First-principles data

With r2SCAN+D3(BJ), we obtain for O-site F in La5B2N4O2 [#2] (1 in 4) a substitution energy of 0.61 eV.
Calculations on Cr-site Mn in CrOF3 [#76] (1 in 8) with optB88-vdW+U yield a net spin moment of the cell of 8.999 μB and a largest spin moment on one atom of 2.623 μB.
Calculations on a (111)-oriented surface of calcium rhodium boride Ca2Rh6B [#225] (9.3 Å film) with DFT (r2SCAN) yield a work function of 3.90 eV.
With MACE-MPA-0 (machine-learned potential), we obtain for Rh substituting for Nb in NbTe4 [C2/c] (1 in 6) a substitution energy of 1.98 eV.
Experiment gives SiC (6H, P63mc) a work function of 4.7 eV (300 K, n-type). With PBEsol+D3, we obtain for the (010) surface of SiC [Amm2] (6.3 Å film) a work function of 4.39 eV.
With hybrid DFT (HSE06), we obtain for CsIBrF [#139] a hole mass (harmonic mean over directions) of 1.828 m_e and an energy of mixing from CsI2F and CsBr2F in the P4/mmm structure of -13.16 meV/atom.
With optB86b-vdW, we obtain for a (100)-oriented surface of SrPdAl3 intermetallic [#107] (8.7 Å film) (remark: doubtful: it includes the strain energy of another functional's geometry) a surface energy of 1.17 J/m².
With DFT (LDA), we obtain for As4TeS5 [#8] an electron effective mass of 0.28 electron masses.
With hybrid DFT (HSE06), we obtain for a neutral H vacancy in LaOH [R-3m] (24-atom cell) a calculated widest gap near the Fermi level of 2.616 eV, a calculated gap between filled and empty levels of 1.189 eV, a net spin moment of the cell of 1 μB and a largest spin moment on one atom of 0.043 μB.
Calculations on Hf-site W (8-fold site) in hafnium germanide Hf5Ge3 [#193] (1 in 20) with SG4 (remark: doubtful: it includes the strain energy of another functional's geometry) yield a substitution energy of 0.98 eV.
With DFT (LDA), we obtain for the (001) surface of SrSeO4 [I41/a] (6.1 Å film) an ionization energy of 7.37 eV.
With DFT (r2SCAN), we obtain for a neutral vacancy on the Ni sublattice (site 1 of 4) in Sc3Ni8In intermetallic [#160] (36-atom cell) a mean outward shift of the defect site's first shell of neighbours of -0.025 Å and a largest shift of a host atom of 0.032 Å.
Calculations on Ba2CaTeO6(110) [#225] (8.9 Å film) with DFT (r2SCAN) yield an electron affinity of 2.74 eV.
Calculations on the (010) surface of La3RuSn [P21/m] (3.6 Å film) with EV93 yield a density of states within about 0.2 eV of the Fermi level of 1.270 states/eV per atom.
With DFT (r2SCAN), we obtain for Ta2Pb2Se3S [Cm] a mean distance from Se to its 3 nearest neighbours of 2.595 Å and a mean distance from S to its 3 nearest neighbours of 2.473 Å.
Calculations on Li-site Ni in a sheet of LiH2N (25% Ni) with HSE12s (remark: doubtful) yield an ionization energy of 4.91 eV.
With DFT (r2SCAN), we obtain for Ba5Zn6 [P-6m2] a lattice constant a of 5.941 Å, a lattice constant c of 11.17 Å, a density of 5.247 g/cm³, a mean distance to the nearest neighbour of 3.097 Å and a mean distance from Zn to its 3 nearest neighbours of 2.737 Å.
Calculations on Fe9AlGa2 intermetallic [#164] with SevenNet-l3i5 (machine-learned potential) yield a transverse speed of sound in a polycrystal of 2.753 km/s and an elastic Debye temperature of 401.1 K.
In experiments on Pt3Sn (Pm-3m), a = 3.993 Å (ordered Cu3Au type). With DFT (r2SCAN), we obtain for L12 Pt3Sn [#221] a lattice constant a of 4.030 Å, a density of 17.86 g/cm³, a mean distance to the nearest neighbour of 2.849 Å and a mean distance from Sn to its 12 nearest neighbours of 2.849 Å.
Calculations on Sn-site vanadium in silver iron tin selenide Ag2FeSnSe4 [#31] (1 in 4) with DFT-PBEsol yield a net spin moment of the cell of 1 μB and a largest spin moment on one atom of 3.043 μB.
Calculations on the titanium aluminum indium oxide Ti6AlInO2 [#38] with DFT (r2SCAN) yield a formation energy of -1.34 eV per atom.
Calculations on Ti6MoW3Rh2 intermetallic [#107] with DFT-PBEsol yield a density of states within about 0.4 eV of the Fermi level of 0.960 states/eV per atom and an energy of mixing from Ti3Mo2Rh and Ti3W2Rh in the P4/mmm structure of 0.695 meV/atom.
With AM05, we obtain for a (110)-oriented surface of strontium molybdenum fluoride SrMoF6 [#87] (8.7 Å film) (remark: doubtful: it includes the strain energy of another functional's geometry) a surface energy of 0.25 J/m².
Calculations on In-site Al in A15 Nb3In (1 in 8) with MACE-MPA-0 (machine-learned potential) yield a substitution energy of -0.90 eV.
With DFT (r2SCAN), we obtain for In-site Pd in wurtzite InSb [#186] (5.56% Pd) a lattice constant a of 4.582 Å, a lattice constant c of 7.621 Å, a mean distance from the doped site to its 4 nearest neighbours of 2.608 Å and a change in volume per atom of -1.701 %.
With r2SCAN+SOC, we obtain for a (101)-oriented surface of Pt3Ga intermetallic [#140] (9.0 Å film) (remark: doubtful: it includes the strain energy of another functional's geometry) a surface energy of 1.63 J/m².
With DFT-PBEsol, we obtain for Se-site Bi (next to 1 Ca, 4 Mg and 1 Mn) in calcium magnesium manganese selenide CaMg2MnSe4 [#69] (1 in 16) a calculated widest gap near the Fermi level of 0.221 eV and a calculated gap between filled and empty levels of 0.049 eV.
With SCAN+rVV10, we obtain for a (110)-oriented surface of MgHfIr2 intermetallic [#123] (11.4 Å film) a work function of 4.73 eV.
With r2SCAN+D3(BJ), we obtain for In4AlP2Sb3 [#44] (remark: doubtful: it includes the strain energy of another functional's geometry) a formation energy of -0.24 eV per atom.
With DFT (r2SCAN), we obtain for the tantalum vanadium silicide TaV5Si2 [#115] a volume of 13.5 Å³ per atom.
With MACE-MPA-0 (machine-learned potential), we obtain for Pd7In3 [C2/m] a bulk modulus of 124 GPa.
With MS2, we obtain for a (10-10) slab of cadmium selenide CdSe (about 11 Å thick, with S for the outermost Se) an ionization energy of 5.99 eV.